First-principles data

Crystal & Case & Theory & Remark & Pd-for-Ti substitution energy vs. solid palladium and titanium [eV] \\
\hline
Pd in place of one Ti atom 4.6 Å below the Si/Ti-terminated C54-TiSi2(131) surface & axes a < b < c & BEEF-vdW on rescaled rev-vdW-DF2 geometries & the same calculation in rev-vdW-DF2 missed its lab check on pure metals & 1.27 \\